DFT results

Cu2HgSnS4 in I-42m; LAK (remark: doubtful: it includes the strain energy of another functional's geometry); enthalpy of formation: -0.4 eV per atom
Sc4Ni4Ga3Si in P2/m; HSE06; enthalpy of formation: -0.7 eV per atom
BaPt4Al4 in I4/m; optB86b-vdW (remark: doubtful: it includes the strain energy of another functional's geometry); enthalpy of formation: -0.9 eV per atom
Ti2CF2 in P-3m1; HSE06+D3(BJ) (remark: doubtful: it includes the strain energy of another functional's geometry); enthalpy of formation: -2.3 eV per atom
CdAl4AsP3S in Pm; PBEsol; enthalpy of formation: -0.6 eV per atom
SnAgSiAs3 in #1; PBEsol; enthalpy of formation: 0.0 eV per atom
ScLiF4 in #88; optPBE-vdW (remark: doubtful: it includes the strain energy of another functional's geometry); enthalpy of formation: -3.8 eV per atom
ordered Zn0.5Cd0.5SnSb2 in #82; PBEsol; enthalpy of formation: 0.0 eV per atom
ordered Pb4SnSe3Te1.5S0.5 in #6; PET-OMAD-S (machine-learned potential); enthalpy of formation: -0.5 eV per atom
Ti6MoCu in I4/mmm; PBEsol; enthalpy of formation: -0.1 eV per atom
PtAg4Cu3 in Pmmm; r²SCAN-L (remark: doubtful: it includes the strain energy of another functional's geometry); enthalpy of formation: 0.1 eV per atom
Sc2Sb in #129; SOGGA (remark: doubtful: it includes the strain energy of another functional's geometry); enthalpy of formation: -0.8 eV per atom
In4Ag3CuTe8 in #8; HSE06 (remark: doubtful: it includes the strain energy of another functional's geometry); enthalpy of formation: -0.4 eV per atom
AuYSrSe3 in #11; PBEsol; enthalpy of formation: -1.5 eV per atom
Pb6S2Te3Se in #5; HSE06; enthalpy of formation: -0.5 eV per atom
Ba4Pt4In2SnPbGe8 in I4mm; BEEF-vdW (remark: doubtful: it includes the strain energy of another functional's geometry); enthalpy of formation: -0.5 eV per atom
Ni4CaSi2 in #136; r2SCAN; enthalpy of formation: -0.5 eV per atom
YBiO2I2 in P4mm; rVV10; enthalpy of formation: -2.1 eV per atom
Ag4Al3 in C2/m; PBEsol; enthalpy of formation: -0.1 eV per atom
Pd2Ni4Co6Fe3 in #8; r2SCAN (remark: doubtful: it includes the strain energy of another functional's geometry); enthalpy of formation: 0.0 eV per atom
AlSb in #136; r²SCAN+D3(BJ); enthalpy of formation: -0.1 eV per atom; vs experiment: AlSb (cubic, F-43m): formation enthalpy = -50.2 kJ/mol (298 K)
Mn2Fe in C2/m; MACE-MPA-0 (machine-learned potential); enthalpy of formation: 0.0 eV per atom
ordered Cs0.25Li0.75Ta0.5Nb0.5S3 in #12; r2SCAN; enthalpy of formation: -1.1 eV per atom
SnSTe in #14; LDA (remark: doubtful: it includes the strain energy of another functional's geometry); enthalpy of formation: -0.2 eV per atom